First-principles data

wurtzite AlN (P63mc), Ga on Al's site next to Mg on Al's site, charge 0, spin 1/2, about Cs symmetry, nucleus: Mg with 4 N at 1.99 to 2.24 Å, part of the defect, 2.24 Å from the atom with the most spin / HSE06 (remark: the isotropic part lacks core polarization) / isotropic hyperfine constant a(²⁵Mg) 8.79 MHz / anisotropic ²⁵Mg hyperfine coupling constant b (A∥ = a + 2b) -1.78 MHz
reaction Al(N(CH3)2)(C2H5)* → Al(N(CH3)2)* + C2H5* on Al-terminated D023-ZrAl3(110) / harmonic transition-state theory on rev-vdW-DF2 (remark: this method missed its lab check on barriers) / log10 k_fwd (s⁻¹) at 200 °C 5.0 / log10 k_fwd (s⁻¹) at 300 °C 6.4 / log10 k_fwd (s⁻¹) at 400 °C 7.3 / log10(k_rev/s⁻¹) at 300 °C, per site at unit coverages 11.5
Co grain boundary diffusion along the Σ9 (114)[11̄0] symmetric tilt boundary in fcc Cu / RPBE (remark: the same calculation in r2SCAN missed its lab check) / relative energy of substitutional Co, referenced to the most stable Co state there 0.00 eV / energy of the Co_Cu–V_Cu pair relative to the most stable Co state there 0.74 eV / excess energy of interstitial or interstitialcy Co over the most favorable Co state there 1.52 eV
hafnon (hafnium silicate), interstitial vanadium diffusion, path: the lowest for long-range travel along one line, charge +2 / PBEsol (remark: the supercell may bias an open shell's anisotropy; not checked against measurements) / slope of migration energy vs. tensile biaxial strain in the (001) plane -107 meV/% / lower limit over orientations of the slope of hopping barrier versus tensile strain, uniaxial loading along [100] -56 meV/% / maximum strain derivative of the migration barrier over orientations, uniaxial stress along [100] (tensile strain positive) -45 meV/%
bixbyite In2O3 (Ia-3), Mg on In's site next to Ti on In's site, charge +1, spin 1/2, on the In site with 6 O at a mean 2.18 Å and the In site with 6 O at a mean 2.19 Å, about C1 symmetry, nucleus: Ti with 6 O at 1.93 to 2.06 Å, part of the defect, 1.93 Å from the atom with the most spin / DD-PBE0 on HSE06 geometries (remark: a lower, rearranged state exists) / net unpaired spin inside the atomic Voronoi polyhedron -0.051 electrons
Be/Si co-substituted AlN in the layered hexagonal phase, kept flat, with cation-site fractions of 16.7% and 16.7%, respectively, zero external stress, random alloy modelled by one Al₃₂Be₈Si₈N₄₈ SQS / r2SCAN+rVV10 / average effective coordination number of Al 4.5 / mean bond length around Al 1.923 angstrom / average effective coordination number of Be 3.2 / mean bond length around Be 1.777 angstrom / average effective coordination number of Si 4.1 / mean bond length around Si 1.797 angstrom
zirconium (P6₃/mmc), palladium diffusion via vacancies, substituting for Zr, as a complex with a vacant Zr site / RPBE on r2SCAN geometries (remark: the same calculation in r2SCAN missed its lab check on differences between solutes) / diffusion activation energy at the equilibrium vacancy concentration 2.67 eV / activation energy for diffusion with a frozen-in vacancy concentration 0.61 eV
interstitial H near the interface of amorphous Al2O3 on SnO(001), 4.9 Å into the amorphous Al2O3 from interface 2, bonded to 1 O at charge +1, bonded to 2 Al at charge -1 / HSE06+D3(BJ) (remark: one site in one model) / M_tot (spin) for charge state 0 1 μ_B / intrinsic atomic orbital charge, H atom, q = 0 0.07 e / maximum Hirshfeld spin moment on a single atom (H), charge state 0 0.66 μ_B
mono-H-terminated Si(100)-(2×1) (one H bonded to each dimer atom) following adsorption of 2.5 HF per nm², cell area 1.18 nm² / r2SCAN+rVV10 (remark: a rebuilt layer, which a real surface needn't reach; this method missed its lab check on level shifts) / change in vacuum level on surface modification, aligned to the potential in the slab interior 0.39 eV
amorphous HfO₂ sandwiched between Ti₃AlC(001) electrodes, Al atom (bonded to 1 O at 1.82 Å and 8 Ti at 2.70 to 3.16 Å; bonded to the added O; in the electrode's outer plane) at interstitial O (1.8 Å into the amorphous HfO2 from the electrode's outer plane) in a stack / r2SCAN ΔSCF (remark: atoms' shifts narrowly missed their lab check; one small model of the interface; the stack's own moments are left out; the frozen core made Al's shifts 12% off in test molecules) / ΔBE (Al 2p, same atom, with defect minus without) 0.77 eV
monoclinic hafnia, (Al_Hf–Cuᵢ) defect complex, charge -1, spin 1/2, about C1 symmetry, nucleus: Al with 5 O at 1.84 to 2.00 Å and 1 Cu at 2.53 Å, part of the defect, 2.53 Å from the atom with the most spin / HSE06 (remark: this charge is never the stable one; the isotropic part lacks core polarization) / ²⁷Al principal hyperfine constant Aii (smallest in magnitude) -0.75 MHz / principal ²⁷Al hyperfine coupling of second-largest magnitude -1.26 MHz / principal ²⁷Al hyperfine coupling of largest magnitude -1.62 MHz
beta-silicon nitride, (Al_Si–C_Si) defect complex, net magnetization 0 μB (q = -1), 1 μB (q = -2) / HISS (remark: the pair isn't bound at some charges; this method missed its lab check) / trap level Et − Ev (-1/-2) 4.96 eV / trap depth Ec − Et (-1/-2) 1.66 eV
Co on the Ni site at the Σ11 (113)[11̄0] symmetric tilt grain boundary in fluorite NiSi₂, 1 solute atom per 0.72 nm² / RPBE (remark: not checked against measurements; the cut leaves faces that lie above the crystal's plain ones) / free-surface minus interface segregation energy per solute atom (Rice-Wang, negative = embrittling), with the most stable site on either fracture surface 0.07 eV
amorphous In-Zn oxide (In:Zn = 2:1), In atom (bonded to 6 O at 2.10 to 2.31 Å), defect-free, quenched sample 5 / r2SCAN (remark: such values missed their lab check, which had only other elements; a learned potential made the glass) / indium-115 quadrupolar coupling C_Q 143 MHz / EFG tensor asymmetry 0.39
gas-phase reaction MoO₂Cl₂ + PH₃ → MoO₂(PH₂)Cl + HCl / ωB97X-D3(BJ) / change in entropy from reactants to products at 298 K and 1 bar 2.9 J/(mol K) / zero-point energy correction to the reaction enthalpy -3.9 kJ/mol
BAs (F-43m) with a substitutional cadmium concentration of 1.1×10²¹ cm⁻³ (3.12% of the boron sublattice), host at its undoped r2SCAN lattice constants, with an ordered array of neutral impurities / r2SCAN (remark: not checked against measurements) / mean normal strain (εxx + εyy + εzz)/3 on freeing the cell 0.852 % / solute lattice expansion coefficient (linear strain per solute number density) 7.47 Å^3 / computed bandgap shift caused solely by the dopants' lattice strain 0.027 eV